Simulation summary

HfPt9Sn2 (P4/mmm) by r2SCAN => lattice constant a 4.014 Å, lattice constant c 12.09 Å